Simulation summary

Compound	System	Method	Remark	Result
amorphous phase of GeO2	one N2 molecule, at one cell's bottleneck, in a ring of 8 Ge and 8 O atoms, centred 1.38 Å from the nearest atom of the undisturbed glass, closest contact N to O 2.63 Å	rev-vdW-DF2 on r2SCAN+rVV10 geometries	not checked against measurements; a learned potential made the glass; bonds of the glass change	percolation barrier for permeation through the glass, measured from the free gas 1.50 eV; diffusion barrier (highest point on the lowest-barrier path through the glass, relative to the lowest-energy site) 1.79 eV
alpha-aluminum(III) oxide	defect pair of a C atom occupying an Al lattice site and a vacant O site, net spin 0 μB at charge +1 and 1 μB at charge 0, in a metastable form at charge +1	HSE06 + one-dimensional multiphonon theory	it has rearranged away from the named sites; one charge is never the lowest (negative U); other routes probably dominate; depends on where the coupling is taken; such values missed their lab check badly, and real capture can be far faster	direct MPE electron capture cross section at 300 K (initial charge +1) 3.3e-20 cm²; direct MPE electron capture cross section at 150 K (initial charge +1) 3.1e-20 cm²; direct MPE electron capture cross section at 450 K (initial charge +1) 8.2e-20 cm²; Cn (300 K, direct multiphonon capture, defect charge q = +1 before capture) 6.2e-13 cm³/s; activation energy of the electron capture cross-section near 300 K, charge state +1 0.03 eV